Calculations on an O atom (bonded to 2 Ga and 1 Zn; 2.89 Å from the defect) at an O vacancy holding one H (charge +1; as H on metal; the missing O was bonded to 1 In, 2 Ga and 1 Zn; nearest metals Ga at 1.9 Å, Ga at 2.2 Å, In at 2.3 Å, Zn at 2.5 Å and Ga at 3.0 Å) in low-density amorphous InGaZnO4 (4.75 g/cm³) with r2SCAN meta-GGA (remark: such values missed their lab check; a learned potential made the glass) yield a ¹⁷O quadrupolar coupling constant C_Q of 5.01 MHz and a quadrupolar asymmetry of 0.60.